First-principles data

compound; space group; functional; remark; result
Al₂InB₂As₅; Cm, No. 8; r2SCAN+rVV10; -; electron effective mass m* 0.31 m_e
CaMn₂Sb₂; P2₁/m, No. 11; PBEsol; -; formation energy per atom -0.25 eV atom⁻¹
KCe2FeO6; R-3; PBEsol; doubtful; cell volume per atom 15.2 Å³/atom
TaTi₅C₃N₃; P4mm, No. 99; r2SCAN+SOC; -; cell volume per atom 10.0 Å³/atom